* Sn diffusion along the coincidence interface of Rh(111) with Al-terminated α-Al2O3(0001), matched at 3:1 surface cells, rotated by 30°, Al2O3 strained by -2.2% and -2.2%: RPBE (remark: the same calculation in r2SCAN missed its lab check; an idealized interface; the cell's two interfaces act on each other across the thin layer) energy of the substitutional Sn above the most stable state of Sn there 0.00 eV